compound & space group & system & theory & distance from O to its nearest atom (at the core, charge -1) [Å] & Löwdin charge of O (at the core, charge -1) [e] & distance of its best site from the core's centre (charge -1) [Å] & excess Voronoi volume of its best site in the clean core (charge -1) [%] \\
\hline
GaAs & F-43m & substitutional O on the As site at the As-core 30° Shockley partial, Burgers vector 1/6⟨112⟩, line along ⟨110⟩, glide plane (111), core structure: glide set, with its core atoms paired along the line, one defect per 16.0 Å of line & r2SCAN meta-GGA & 1.96 & -0.68 & 1.1 & 4.6 \\